Simulation summary

Fe2Co3PtNi2 (space group Cmmm) was studied in r²SCAN, where its formation enthalpy equals -0.13 eV atom⁻¹. parascandolaite (MgKF3) was studied in PBEsol, where its formation enthalpy equals -3.29 eV atom⁻¹. Within SCAN, Mn4CoAl5 (space group P4/mmm) (remark: doubtful: it includes the strain energy of another functional's geometry) is found to have a formation enthalpy of -0.42 eV atom⁻¹. Within r²SCAN, Ti2MoPt (space group P4/mmm) is found to have a formation enthalpy of -0.66 eV atom⁻¹. Within BEEF-vdW, CoMn5Si6 (space group Immm) (remark: not the ground state; doubtful: it includes the strain energy of another functional's geometry) is found to have a formation enthalpy of -0.23 eV atom⁻¹. Within WC, Ca5MgSe6 (space group P-62m) (remark: doubtful: it includes the strain energy of another functional's geometry) is found to have a formation enthalpy of -1.78 eV atom⁻¹. Pt2S3Te (space group P-1) was studied in PET-OMAD-S (machine-learned potential) (remark: doubtful: it includes the strain energy of another functional's geometry), where its formation enthalpy equals -0.37 eV atom⁻¹. Within PBEsol, Sr3CaZr4O12 (space group P-42m) is found to have a formation enthalpy of -3.39 eV atom⁻¹.